Computed values

[HSE] monoclinic hafnium oxide (P21/c), S–W complex (S_{O}–W_{Hf}) (remark: a level of S_O–W_Hf may be missing): metastable ε(5+/4+) − Ev = 0.52 eV, metastable Ec − ε(5+/4+) = 5.17 eV, metastable ε(4+/3+) − Ev = 1.90 eV, metastable Ec − ε(4+/3+) = 3.78 eV, metastable ε(3+/2+) − Ev = 1.08 eV, metastable Ec − ε(3+/2+) = 4.60 eV
[HSE] monoclinic zirconia (P21/c), Mg–Mg complex (Mg_{Zr}–Mg_{Zr}): metastable ε(2-/3-) − Ev = 2.18 eV, metastable Ec − ε(2-/3-) = 3.03 eV, metastable ε(3-/4-) − Ev = 1.72 eV, metastable Ec − ε(3-/4-) = 3.49 eV
[r²SCAN] alpha-Al2O3 (R-3c), C on Al's site next to interstitial O: metastable ε(+/0) − Ev = 1.92 eV, metastable ε(0/-) − Ev = 2.27 eV, metastable ε(-/2-) − Ev = 5.11 eV, metastable ε(2-/3-) − Ev = 4.14 eV, metastable ε(3-/4-) − Ev = 6.73 eV